{"compound": "H-terminated 4H-SiC(000-1) (one H per top C) with 6.1 H per nm² replaced by F", "system": "removal of one surface atom as CF4(g), A = 0.98 nm² per surface cell", "method": "RPBE//r²SCAN+rVV10", "remark": "not checked against measurements; a rebuilt layer, which a real surface needn't reach; an upper bound; on the hexagonally stacked one of this polytype's two terraces", "removal energy (at the easiest site found, with any ligands taken from the surface) [eV]": 12.94}